Calculated properties

Task: estimate the r²SCAN result for the argon interstitial in zinc-blende gallium arsenide.
Answer: distance from the Ar atom to its nearest neighbour, Ga (charge 0) 2.61 Å